Calculations on monoclinic tantalum selenide (TaSe3) in P2_1/m, #11 with optB86b-vdW yield a formation energy of -0.64 eV per atom. With r2SCAN, we obtain for Ba2ZnGa7 in P-4m2 a formation energy of -0.48 eV per atom. Calculations on La6AuIn2 in P-62m with PBEsol yield a formation energy of -0.42 eV per atom. With r2SCAN, we obtain for Ta3SbS6 in P-62m a formation energy of -1.02 eV per atom. With r2SCAN+rVV10, we obtain for orthorhombic sodium palladium phosphide (Na2PdP2) in Cmcm, #63 a formation energy of -0.52 eV per atom. With r2SCAN+rVV10, we obtain for orthorhombic HF in Cmc2_1, #36 a formation energy of -1.69 eV per atom. Calculations on tetragonal Sc-Ag-Cd compound ScAgCd in I4mm, #107 with r2SCAN+rVV10 yield a formation energy of -0.23 eV per atom. Calculations on orthorhombic titanium tin oxide (TiSnO4) in Cmmm, #65 with r2SCAN yield a formation energy of -2.57 eV per atom. With HSE06, we obtain for tetragonal B4AsP3 in I-42m, #121 a formation energy of -0.39 eV per atom. With r2SCAN, we obtain for monoclinic Mg3Sb2Se6 in C2/m, #12 a formation energy of -0.85 eV per atom. With r2SCAN, we obtain for hexagonal manganese bismuth antimonide (Mn3Bi2Sb) in P6_3/mmc, #194 a formation energy of -0.10 eV per atom. With r2SCAN, we obtain for cubic zinc platinum oxide (ZnPt3O4) in P-43n, #218 a formation energy of -0.64 eV per atom.